Computed values

Formula; Space group; System; Theory; Remark; Result
NdPd2Sn2; I4/mmm; -3% [100] uniaxial strain; MACE-MPA-0 (machine-learned potential); -; "strain energy 1.833 meV/atom; uniaxial stress (+ tensile, − compressive) -0.765 GPa"
2H-aluminum phosphide; -; biaxial ε∥ = -2.25%, (0001) plane; GFN1-xTB (tight binding); -; "strain energy 11.15 meV/atom; average in-plane normal stress (+ tensile, − compressive) -3.852 GPa"
PdGeS; Pca21; biaxial ε∥ = +1.5%, (010) plane; PET-MAD-S 1.6 (machine-learned potential); -; "strain energy 5.578 meV/atom; average in-plane normal stress (+ tensile, − compressive) 3.321 GPa"
Sc6S2OSe6; Imm2; biaxial ε∥ = -1.2%, (001) plane; r2SCAN meta-GGA; -; "strain energy 0.841 meV/atom; average in-plane normal stress (+ tensile, − compressive) -0.347 GPa"
Ba3CaAg4Se2Te2F4; I4mm; biaxial ε∥ = +0.8%, (001) plane; SCAN+rVV10; -; "strain energy 0.458 meV/atom; average in-plane normal stress (+ tensile, − compressive) 0.485 GPa"
TaNbAu8Ag2; P4/mmm; +1.5% [001] uniaxial strain; DFT (PBEsol); doubtful; strain energy 0.499 meV/atom
CaAuGa6; P4/mmm; biaxial ε∥ = -3%, (001) plane; DFT (PBEsol); -; "strain energy 1.919 meV/atom; average in-plane normal stress (+ tensile, − compressive) -0.982 GPa"
TiZrCN; R3m; -2.4% uniaxial strain along [1-100], other dimensions held; PET-OMAD-S (machine-learned potential); -; "strain energy 9.046 meV/atom; uniaxial stress (+ tensile, − compressive) -11.31 GPa"